crystal	system	method	remark	result
hydroxylated bixbyite In2O3(111), with 3.4 bridging OH per nm²	reaction O-H* + ZnCl2 → O-ZnCl* + HCl (first ligand exchange), 1.78 nm² cell	transition-state theory on HSE06-D3(BJ)//r²SCAN+rVV10	r2SCAN+rVV10 missed its lab check on barriers; the products lie above the transition state	log k (base 10, s⁻¹) referenced to the adsorbed state, T = 100 °C -16.0; log k (base 10, s⁻¹) referenced to the adsorbed state, T = 200 °C -9.6; log k (base 10, s⁻¹) referenced to the adsorbed state, T = 300 °C -5.5; log k (base 10, s⁻¹) referenced to the adsorbed state, T = 400 °C -2.6
gaseous Ir(cod)	name: (1,5-cyclooctadiene)iridium	binary-encounter-Bethe (BEB) theory on Hartree-Fock orbitals with an ωB97M-V threshold	not checked against measurements; Hartree-Fock's electronic state may differ from DFT's	k_ion (Maxwellian electrons, kBT = 2 eV) 1.7e-15 m³/s; k_ion (Maxwellian electrons, kBT = 3 eV) 9.2e-15 m³/s; k_ion (Maxwellian electrons, kBT = 5 eV) 4.6e-14 m³/s; k_ion (Maxwellian electrons, kBT = 10 eV) 2e-13 m³/s
SiH(NMe2)3 adsorbed on bare β-Ga2O3(010)	coverage 0.73 per nm², reacted: split into SiC4H12N2 (on Ga and O), H (on Ga) and C2H6N (on Ga), 1 Si-H and 1 Si-N bonds opened	rev-vdW-DF2//r²SCAN+rVV10	not checked against measurements; the surface is metastable, as it has a lower form; other products may be lower	reactive adsorption energy from the gas (negative if exothermic) -3.33 eV
the gas-phase ion-pair formation e⁻ + SiH3(NH2) → SiH3⁺ + NH2⁻ + e⁻	-	PBE0-D3(BJ)//ωB97X-D3(BJ)	not checked against measurements	0 K thermochemical limit for the reaction 11.86 eV
gaseous Ru(acac)(CO)2	name: (acetylacetonato)dicarbonylruthenium	binary-encounter-Bethe (BEB) theory on Hartree-Fock orbitals with an ωB97M-V threshold	not checked against measurements; Hartree-Fock's electronic state may differ from DFT's	10 eV total electron ionisation (EI) cross-section 0.279 Å²; 12 eV total electron ionisation (EI) cross-section 1.01 Å²; 15 eV total electron ionisation (EI) cross-section 2.56 Å²; 20 eV total electron ionisation (EI) cross-section 6.65 Å²; 30 eV total electron ionisation (EI) cross-section 14.0 Å²; 50 eV total electron ionisation (EI) cross-section 21.0 Å²
H interstitial (H_i) near the interface, nitrided SiO2 on 4H-SiC polar faces	1.0 Å into the amorphous SiO2 from interface 2, the C face, (000-1), of 4H-SiC against nitrided SiO2, bonded to 1 O at charge +1, bonded to 1 O at charge -1	DFT-HSE06	one site in one model; the H stays a proton, with its electrons on the stack's own atoms; this method missed its lab check	C-13 Fermi contact hyperfine constant A_iso of the most spin-polarized atom, charge state 0 117.2 MHz
interstitial H in the SiO2/Si(110) interface region	3.4 Å into the Si from interface 2, bonded to 2 Si at charge +1, bonded to 1 Si at charge -1	DFT-HSE06	one site in one model; its depth differs with its charge; this method missed its lab check	effective correlation energy U (negative for negative-U behavior), charge state 0 -0.08 eV
wurtzite Al0.67Sc0.33N alloyed with Ga at 16.7% of the cation sites	stress-free, one quasi-random Al24Sc16Ga8N48 cell, uniform polarization reversal through the layered hexagonal structure	DFT-PBEsol	not checked against measurements	polarization reversal barrier 89.8 meV per formula unit; energy of the switched state referenced to the as-built state, dopants staying on the same sites 1.9 meV per formula unit
fragmentation of adsorbed AlH(CH3)Br into AlHBr and CH3 adspecies on Al-terminated Al3Ti(110)	-	harmonic transition-state theory on r²SCAN+rVV10//rev-vdW-DF2	the same calculation in rev-vdW-DF2 missed its lab check on barriers; the saddle is mainly another motion than the bond's breaking	log₁₀ of the forward rate constant kf (s⁻¹) at 200 °C 7.1; log₁₀ of the forward rate constant kf (s⁻¹) at 300 °C 8.0; log₁₀ of the forward rate constant kf (s⁻¹) at 400 °C 8.6; base-10 logarithm of the per-site reverse rate constant in s⁻¹ at 300 °C and unit coverages 11.8; log10 of the reactive sticking coefficient at 300 °C 0.0
cyclo[C(CH2)CCCCHCH]* + O* → cyclo[C(CH)CCCCHCH]* + OH* on Ru(10-15)	-	r²SCAN+rVV10//rev-vdW-DF2	the same calculation in rev-vdW-DF2 missed its lab check	E_act vs. separately adsorbed reactants 1.61 eV
bare W(110)	phenylphosphonic acid adsorbed, 1.13 nm² cell	optB88-vdW//r²SCAN+rVV10	not checked against measurements	non-dissociative adsorption energy (negative if bound) -3.56 eV
H interstitial in amorphous In-Ga-Zn-O (In:Ga:Zn = 2:1:2)	mean over sites, Fermi level at the conduction band minimum, against ½H2	DFT-HSE06	a learned potential made the glass; not checked against measurements	formation energy in charge state +1 -0.95 eV; defect formation energy ΔEf(q = -1) with q = -1 limited to hydride geometries 1.16 eV